Calculated properties

SrAuBi (F4̄3m), neutral vacant Au site, simulation box of 24 atoms by DFT-r2SCAN => density of states N(E) averaged over approximately E_F ± 0.4 eV 0.193 states/eV per atom
NbTi2Mo2S10 (Cm), neutral Ti vacancy (site 2 of 2), 30-atom cell by r2SCAN+rVV10 (remark: doubtful: the cell, or its vacuum, may be too small for this result) => density of states N(E) averaged over approximately E_F ± 0.4 eV 0.387 states/eV per atom